Calculated properties

r²SCAN predicts that the I2 stacking fault on (0001) in Zr (space group P63/mmc) (remark: rough) has a normal displacement across the fault (positive for expansion) of 0.04 Å. r²SCAN predicts that the intrinsic stacking fault on (111) in a random diamond-cubic Ge0.75Sn0.25 alloy (without segregation) has a rigid-body expansion along the fault-plane normal of 0.03 Å. r²SCAN gives the antiphase boundary on (112) in RuGa (space group Pm-3m) (with a shift of 1/2[11-1], after sliding sideways from the ideal structure) (remark: rough) a normal displacement across the fault (positive for expansion) of 0.08 Å. r²SCAN gives the (10-10) IDB* in hexagonal ZnO (space group P63mc, No. 186) (under 2% tensile biaxial strain in the plane) a normal displacement across the fault (positive for expansion) of 0.054 Å. r²SCAN predicts that the antiphase boundary with (110) as its boundary plane in cubic PdCu (space group Pm-3m, No. 221) (with a shift of 1/2[1-11], after sliding sideways from the ideal structure) (remark: rough) has a normal displacement across the fault (positive for expansion) of 0.01 Å. r²SCAN predicts that the (111) CTB in cubic BAs (space group F-43m, No. 216) (a rotation twin, under 3% compressive strain along the plane's normal, counting the work against that constant stress) has a normal displacement across the fault (positive for expansion) of 0.028 Å and a −eΔφ across the fault, going toward the cation face (φ = electrostatic potential) of -0.039 eV. r²SCAN gives random fcc Ag0.75Cu0.25 alloy with an intrinsic stacking fault on (111) (without segregation) (remark: rough) a rigid-body expansion along the fault-plane normal of 0.03 Å. r²SCAN gives the prismatic stacking fault (PSF) on the (11-20) plane of hexagonal CdSe (space group P63mc, No. 186) (with a shift of 1/2[1-101]) a normal displacement across the fault (positive for expansion) of 0.316 Å. r²SCAN predicts that the (10-10) IDB* in hexagonal BeO (space group P63mc, No. 186) has a normal displacement across the fault (positive for expansion) of 0.022 Å. r²SCAN predicts that the intrinsic stacking fault on (111) in a random zinc-blende Ga0.833In0.167As alloy (without segregation) has a rigid-body expansion along the fault-plane normal of 0.031 Å. r²SCAN predicts that the (111) CTB in cubic Rh (space group Fm-3m, No. 225) (under 3% compressive strain along the plane's normal, counting the work against that constant stress) (remark: rough) has a normal displacement across the fault (positive for expansion) of -0.01 Å. r²SCAN gives the twin lamella three spacings thick on (111) in Ru (space group Fm-3m) (both faces together) (remark: rough) a normal displacement across the fault (positive for expansion) of -0.09 Å. r²SCAN predicts that the intrinsic stacking fault on (111) in InSb (space group F-43m) has a normal displacement across the fault (positive for expansion) of 0.019 Å and a −eΔφ across the fault, going toward the cation face (φ = electrostatic potential) of 0.000 eV. r²SCAN gives the intrinsic-type stacking fault on the (111) plane of cubic CdTe (space group F-43m, No. 216) (under 2% tensile biaxial strain in the plane) a normal displacement across the fault (positive for expansion) of 0.026 Å and a −eΔφ across the fault, going toward the cation face (φ = electrostatic potential) of 0.032 eV. r²SCAN gives the (0001) extrinsic stacking fault in hexagonal Ge (space group P63/mmc, No. 194) a normal displacement across the fault (positive for expansion) of -0.072 Å. r²SCAN gives the I2 stacking fault on (0001) in CdS (space group P63mc) (under 2% compressive biaxial strain in the plane) a normal displacement across the fault (positive for expansion) of 0.007 Å and a −eΔφ across the fault, going toward the cation face (φ = electrostatic potential) of -0.050 eV. r²SCAN predicts that the (111) coherent twin boundary with a cation twin plane in cubic ZrC (space group Fm-3m, No. 225) (remark: rough) has a normal displacement across the fault (positive for expansion) of 0.01 Å. r²SCAN gives the (0001) generalized stacking fault at a displacement of ½ × 1/3[1-100] in random hcp Ti0.833Al0.167 (without segregation) (remark: this method probably overstates the magnetism; rough) a rigid-body expansion along the fault-plane normal of 0.09 Å. r²SCAN predicts that the fault with slip vector ½ × 1/6[11-2] on (111) in a random fcc Al0.833Ag0.167 alloy (without segregation) (remark: rough) has a rigid-body expansion along the fault-plane normal of 0.07 Å. r²SCAN predicts that the growth-type intrinsic stacking fault (I1) on (0001) in hexagonal GaN (space group P63mc, No. 186) (with 10×10²⁰ free holes per cm³) has a normal displacement across the fault (positive for expansion) of 0.004 Å. r²SCAN predicts that the antiphase boundary on (112) in AlSb (space group F-43m) (mean of two inequivalent boundaries) has a normal displacement across the fault (positive for expansion) of 0.057 Å. r²SCAN predicts that the intrinsic stacking fault on (111) in AlN (space group F-43m) has a normal displacement across the fault (positive for expansion) of -0.044 Å and a −eΔφ across the fault, going toward the cation face (φ = electrostatic potential) of 0.499 eV. r²SCAN gives the inclusion of four cubically stacked layers on (0001) in Sc (space group P63/mmc) (both faces together) (remark: rough) a normal displacement across the fault (positive for expansion) of 0.23 Å. r²SCAN gives random fcc Ag0.917Mg0.083 alloy with an intrinsic stacking fault on (111) (without segregation) (remark: rough) a rigid-body expansion along the fault-plane normal of -0.03 Å. r²SCAN predicts that the antiphase boundary on (110) in IrAl (space group Pm-3m) (with a shift of 1/2[1-11], after sliding sideways from the ideal structure, under 2% compressive biaxial strain in the plane) (remark: rough) has a normal displacement across the fault (positive for expansion) of 0.18 Å. r²SCAN predicts that random fcc Ag0.5Pd0.5 alloy with an intrinsic stacking fault on (111) (without segregation) (remark: rough) has a rigid-body expansion along the fault-plane normal of 0.02 Å. r²SCAN predicts that random fcc Ag0.917In0.083 alloy with an intrinsic stacking fault on (111) (without segregation) (remark: rough) has a rigid-body expansion along the fault-plane normal of 0.02 Å. r²SCAN predicts that the (110) stacking fault in tetragonal WSi2 (space group I4/mmm, No. 139) (with a shift of 1/4[1-11]) (remark: rough) has a normal displacement across the fault (positive for expansion) of -0.06 Å. r²SCAN gives the intrinsic stacking fault on (111) in Ir (space group Fm-3m) (remark: rough) a normal displacement across the fault (positive for expansion) of 0.01 Å. r²SCAN predicts that the inclusion of four cubically stacked layers on (0001) in BN (space group P63mc) (both faces together) has a normal displacement across the fault (positive for expansion) of -0.077 Å and a −eΔφ across the fault, going toward the cation face (φ = electrostatic potential) of -0.169 eV. r²SCAN predicts that the (112) CTB in cubic Nb (space group Im-3m, No. 229) (after sliding sideways from the ideal structure) (remark: rough) has a normal displacement across the fault (positive for expansion) of 0.03 Å. r²SCAN predicts that the (111) intrinsic stacking fault in a zinc-blende GaAs0.25Sb0.75 random alloy (without segregation) has a rigid-body expansion along the fault-plane normal of 0.034 Å.